DFT results

With r²SCAN+rVV10, we obtain for a slab model of the orthorhombic Pca21 Hf$_{0.5}$Zr$_{0.5}$O$_{2}$ (011) surface (free-standing, 8 cation layers) ([001] polar axis, Hf and Zr on alternating atomic planes, H$_{2}$O adsorbed on both surfaces at 5 per 37 Å² each) (remark: not checked against measurements) a polar displacement in the film's middle as a share of the bulk's (along the bulk's direction) of 66 %, a polar displacement of the cations relative to the anions in the film's middle (in-plane magnitude) of 0.201 Å and a polar displacement of the cations relative to the anions in the film's middle (toward the positive face) of 0.071 Å.
With r²SCAN+rVV10, we obtain for a slab model of the orthorhombic Pca21 ZrO$_{2}$ (011) surface (free-standing, 8 cation layers) (c is the polar axis, positive surface N-doped and negative surface F-doped, each on 1 of its O sites per 38 Å² cell) (remark: not checked against measurements) a polar displacement in the film's middle as a share of the bulk's (along the bulk's direction) of 85 %, a polar displacement of the cations relative to the anions in the film's middle (in-plane magnitude) of 0.157 Å and a polar displacement of the cations relative to the anions in the film's middle (toward the positive face) of 0.208 Å.
With r²SCAN+rVV10, we obtain for a slab model of the orthorhombic Pca21 HfO$_{2}$ (010) surface (free-standing, 8 cation layers) (bulk polarization along c, pristine surfaces) (remark: not checked against measurements) a polar displacement in the film's middle as a share of the bulk's (along the bulk's direction) of 105 %, a polar displacement of the cations relative to the anions in the film's middle (in-plane magnitude) of 0.303 Å and a polar displacement of the cations relative to the anions in the film's middle (out-of-plane magnitude) of 0.000 Å.
Calculations on a free-standing wurtzite (P6_3mc) AlN(11-20) slab with 10 cation layers (each surface carrying 1 added NH$_{3}$ per 27 Å²) with r²SCAN+rVV10 (remark: not checked against measurements) yield a polar displacement in the film's middle as a share of the bulk's (along the bulk's direction) of 100 %, a polar displacement of the cations relative to the anions in the film's middle (in-plane magnitude) of 0.588 Å and a polar displacement of the cations relative to the anions in the film's middle (out-of-plane magnitude) of 0.000 Å.